Crystal; Symmetry; Case; Theory; Remark; Result; measured
Ti6AgSn; P-6m2; -; HSE06; doubtful: the average over energy may be far from the value at the Fermi level itself, and can even change the other way; DOS within ~0.2 eV of EF 0.698 states/eV per atom; -
cubic copper (Cu); Fm-3m, #225; +2% uniaxial deformation along [110], cell otherwise fixed; PBEsol; -; "DOS within ~0.2 eV of EF 0.303 states/eV per atom; Fermi velocity averaged over the Fermi surface 10.79 10⁵ m/s; polarization-averaged intraband plasma energy 8.970 eV; ρ × λ (directional average) 6.632 10⁻¹⁶ Ω m²; strain energy 3.517 meV per atom; longitudinal stress in uniaxial tension (+) or compression (−) 4.899 GPa"; unstrained Cu (Fm-3m): plasma energy = 8.88 eV (Drude fit to measured dielectric function)
trigonal OSc6; P-31m, #162; -; LDA; -; DOS within ~0.2 eV of EF 1.539 states/eV per atom; -
orthorhombic CuLa2PtZn4; Amm2, #38; -; r²SCAN+SOC; -; DOS within ~0.2 eV of EF 0.425 states/eV per atom; -
monoclinic Al2Ir; C2/m, #12; in the Al2Cu lattice; LDA; -; DOS within ~0.2 eV of EF 0.379 states/eV per atom; -
trigonal C2Hf3; P-3m1, #164; in the Sc3C2 lattice; r2SCAN; -; DOS within ~0.2 eV of EF 0.661 states/eV per atom; -
orthorhombic AgCu5; Pmmm, #47; -; BEEF-vdW; -; DOS within ~0.2 eV of EF 0.293 states/eV per atom; -
monoclinic LaO4Sr; Cm, #8; -; LDA+U; doubtful: a missing or small moment may come from starting with too little spin, or none; DOS within ~0.2 eV of EF 1.111 states/eV per atom; -
CoCu3; R-3m; -; LDA; -; "DOS within ~0.2 eV of EF 0.747 states/eV per atom; Fermi velocity averaged over the Fermi surface 3.905 10⁵ m/s; spin polarization near EF -50.30 %; highest spin moment of any atom 1.395 μB"; -
tetragonal Pt3Zn; I4/mmm, #139; -; LDA; -; "DOS within ~0.2 eV of EF 1.103 states/eV per atom; Fermi velocity averaged over the Fermi surface 2.667 10⁵ m/s"; -
orthorhombic CoCuRuW; Pmmm, #47; -; HSE06; -; "DOS within ~0.2 eV of EF 0.221 states/eV per atom; Fermi velocity averaged over the Fermi surface 5.105 10⁵ m/s"; -
BaPt2Ga2; I4/mmm; -; revTPSS; -; DOS within ~0.2 eV of EF 0.531 states/eV per atom; -
HfZr2N; C2; +1% uniaxial strain along [100], other dimensions held; HSE06; -; "DOS within ~0.2 eV of EF 0.233 states/eV per atom; strain energy 1.431 meV per atom; longitudinal stress in uniaxial tension (+) or compression (−) 2.514 GPa"; -
tetragonal CuGa2Pt4Y; P4/mmm, #123; -; MS0; -; DOS within ~0.2 eV of EF 0.368 states/eV per atom; -
Ti2NbN3; Immm; -; optB88-vdW; -; DOS within ~0.2 eV of EF 0.434 states/eV per atom; -
orthorhombic AsN3Nb2Ta2; Pmm2, #25; (001) in-plane biaxial strain of -0.8%; BEEF-vdW; -; "DOS within ~0.2 eV of EF 0.120 states/eV per atom; strain energy 2.916 meV per atom; avg. in-plane stress (+ = tension) -4.405 GPa"; -
tetragonal Al3Ru4W; I4/mmm, #139; -; MS-PBEl; -; DOS within ~0.2 eV of EF 0.307 states/eV per atom; -
rhombohedral H6PdPt; R-3, #148; -; rev-vdW-DF2; -; DOS within ~0.2 eV of EF 0.135 states/eV per atom; -
Ba2As; I4/mmm; +3% biaxial strain in the (100) plane, other dimensions held; HSE06; -; "DOS within ~0.2 eV of EF 0.348 states/eV per atom; strain energy 15.77 meV per atom; avg. in-plane stress (+ = tension) 2.092 GPa"; -
hexagonal AgGaZr; P-6m2, #187; -; HSE06; -; "DOS within ~0.2 eV of EF 0.455 states/eV per atom; Fermi velocity averaged over the Fermi surface 5.053 10⁵ m/s"; -
ZrIr2Ga; I4/mmm; -; LAK; -; "DOS within ~0.2 eV of EF 0.224 states/eV per atom; Fermi velocity averaged over the Fermi surface 8.857 10⁵ m/s"; -
tetragonal Al3CoNiPt; P4mm, #99; -; LDA; -; DOS within ~0.2 eV of EF 0.482 states/eV per atom; -
trigonal CNTa4; P-3m1, #164; -; HSE06; -; "DOS within ~0.2 eV of EF 0.295 states/eV per atom; Hill-averaged shear modulus GH 145.2 GPa; Hill Young's modulus EH 372.9 GPa; elastic stiffness c11 490.1 GPa; elastic stiffness c12 166.1 GPa; elastic stiffness c13 193.3 GPa"; -
tetragonal CGa2Ti6; P4/mmm, #123; -2% strain applied along the [001] axis; LDA (VWN); -; DOS within ~0.2 eV of EF 1.082 states/eV per atom; -
cubic OTiZr3; Pm-3m, #221; -; PBEsol; -; "DOS within ~0.2 eV of EF 0.839 states/eV per atom; Hill-averaged shear modulus GH 73.47 GPa; Hill Young's modulus EH 188.3 GPa; elastic stiffness c11 237.2 GPa; elastic stiffness c12 96.78 GPa; elastic stiffness c44 75.74 GPa"; -
hexagonal In3Rh2Sc3; P-62m, #189; -; MS2; -; DOS within ~0.2 eV of EF 0.643 states/eV per atom; -
HfCuIn; P63/mmc; -; PBEsol; -; "DOS within ~0.2 eV of EF 0.733 states/eV per atom; Hill-averaged shear modulus GH 54.34 GPa; Hill Young's modulus EH 141.9 GPa; elastic stiffness c11 202.5 GPa; elastic stiffness c12 96.67 GPa; elastic stiffness c13 89.96 GPa"; -
rhombohedral CO3Rb; R-3c, #167; (11-20) in-plane biaxial strain of -2.4%; PBEsol; doubtful: the average over energy may be far from the value at the Fermi level itself, and can even change the other way; DOS within ~0.2 eV of EF 1.097 states/eV per atom; -
orthorhombic CuW5; Cmmm, #65; -; r2SCAN; -; "DOS within ~0.2 eV of EF 0.716 states/eV per atom; polarization-averaged intraband plasma energy 4.309 eV; ρ × λ (directional average) 12.72 10⁻¹⁶ Ω m²"; -
orthorhombic CNTaZr; Pmm2, #25; in the HfZrCN lattice; r²SCAN-L; -; DOS within ~0.2 eV of EF 0.242 states/eV per atom; -
2H-niobium diselenide; P6_3/mmc, #194; (0001) in-plane biaxial strain of +4.5%; mBEEF; -; DOS within ~0.2 eV of EF 1.080 states/eV per atom; -
orthorhombic FeV2; Fmmm, #69; -; MS1; -; "DOS within ~0.2 eV of EF 0.853 states/eV per atom; Fermi velocity averaged over the Fermi surface 3.858 10⁵ m/s; spin polarization near EF 37.05 %; highest spin moment of any atom 1.742 μB"; -